Simulation summary

monoclinic MgCdF4 [No. 13], share: 44
functional: PBE0 with 44% exact exchange
energy gap Eg from PBE0 with a mixing parameter of 44%: 9.53 eV